First-principles data

HP2-silicon(IV) sulfide, Cr_Si (site 2 of 3), site fraction 1/12
functional: hybrid DFT (HSE06)
theoretical width of the largest electronic gap close to E_F: 1.923 eV
theoretical energy separation between the highest filled and lowest empty states: 1.923 eV
net spin magnetisation per cell: 2 μB
maximum local spin moment: 2.184 μB

silver(I) carbonate in P21/m, Ru_Ag, site fraction 1/12
functional: HSE12s
remark: doubtful
theoretical width of the largest electronic gap close to E_F: 1.079 eV
experiment: undoped Ag2CO3 (monoclinic, P21/m): band gap 2.5 eV